First-principles data

* LaYCu2Sb4 (No. 99), Ba_{La} center, site fraction 1/4: PBEsol lattice parameter a 4.312 Å, c-axis length 10.03 Å, avg. dopant–NN distance (12 neighbors) 3.370 Å, volume change per atom 1.500 %
* In2PBr (No. 31): PBEsol bulk modulus B 28 GPa